Simulation summary

When Na3PuO4 [No. 69] (biaxial ε∥ = +2.4%, (001) plane) is calculated with PBEsol (remark: doubtful: the result may have an error that comes from the set-up or the analysis), the longest Na–neighbour distance in the first coordination sphere is 2.466 Å.